{"formula": "Ir(111), with a quarter layer of O in fcc hollows (2×2)", "case": "surface Ir atom (bonded to H and 9 Ir, and to C of the adsorbate; 1.1 Å below the adsorbate-free surface's top heavy atom) beside reacted Ta(NMe2)5 (split into C10H28N5Ta (on Ir and O) and 2 × H (on Ir)), coverage 0.98 per nm²", "xc": "r²SCAN on r²SCAN+rVV10 geometries", "remark": "other products may be lower", "Bader charge of Ir (ground state) [e]": 0.07, "Bader charge of Ir (with the core hole, counting its charge) [e]": -0.08}